Calculated properties

Q: What does r2SCAN+rVV10//rev-vdW-DF2 give for H2O adsorbed on Mo(321) with an Cl precoverage of 7.2 nm⁻² (surface cell area 1.11 nm²) (remark: the same calculation in rev-vdW-DF2 missed its lab check on clean surfaces)?
A: The adsorption energy ΔE_ads (exothermic negative) is -0.87 eV and the adsorption energy relative to that on the clean surface (positive = destabilized) is 0.11 eV.

Q: What does optB88-vdW//rev-vdW-DF2 give for NH3* on cod-precovered Ru(0001) (1.3 cod/nm²) (1.59 nm² cell, cod: 1,5-cyclooctadiene) (remark: the same calculation in rev-vdW-DF2 missed its lab check on clean surfaces)?
A: The adsorption energy ΔE_ads (exothermic negative) is -0.96 eV.